At the PET-OMat-S (machine-learned potential) level, Au<sub>3</sub>Pt<sub>2</sub>Fe<sub>4</sub> (space group Imm2) shows a Hill-averaged shear modulus G<sub>H</sub> of 42.03 GPa, a Young's modulus (Voigt–Reuss–Hill average) of 113.2 GPa, a Poisson's ratio ν<sub>H</sub> in the Hill approximation of 0.346, a polycrystalline P-wave velocity of 3.464 km s⁻¹, an aggregate shear-wave velocity V<sub>S</sub> of 1.680 km s⁻¹ and a θ<sub>D</sub>^el of 228.3 K.
According to vdW-DF-cx, HfBa<sub>2</sub>OS<sub>3</sub> (space group Immm) has a V/N of 23.8 Å³ per atom.
At the GGA-PBEsol level, Ba2SO (space group C2/m) (P2/m order with 25% unlike pairs) shows a theoretical energy gap of 2.05 eV.
According to PET-OMat-S (machine-learned potential), NiPt<sub>9</sub>Mg<sub>2</sub> (space group P4/mmm) has a Hill-averaged shear modulus G<sub>H</sub> of 72.03 GPa, a Young's modulus (Voigt–Reuss–Hill average) of 192.0 GPa, an elastic constant C<sub>11</sub> of 254.5 GPa, an elastic constant C<sub>12</sub> of 165.5 GPa, an elastic constant C<sub>13</sub> of 155.0 GPa and an elastic constant C<sub>33</sub> of 261.2 GPa.
According to SCAN, Cu<sub>2</sub>Mg<sub>2</sub>Ba<sub>3</sub>As<sub>4</sub> (space group P-3m1) (remark: doubtful: it includes the strain energy of another functional's geometry) has a ΔE<sub>f</sub> of -0.96 eV per atom.
According to HSE, Zn<sub>3</sub>Mg<sub>3</sub>S<sub>5</sub>Se (space group P1) (under uniaxial strain of +2.4% in the [100] direction) has a V/N of 22.0 Å³ per atom.
According to HSE, Y$_{2}$MnPt$_{3}$Si$_{4}$ (space group P$\bar{4}$m2, no. 115) has a lowest zone-centre optic mode frequency (negative when imaginary) of 74.83 cm^-1.
According to r²SCAN, CuIrMoW (space group Pmm2) (+2% strain along [010], no Poisson relaxation) has an average nearest-neighbor distance of 2.709 Å, a shortest Mo–neighbor distance in the first coordination shell of 2.695 Å and a distance from molybdenum to the furthest atom in its first coordination sphere of 2.836 Å.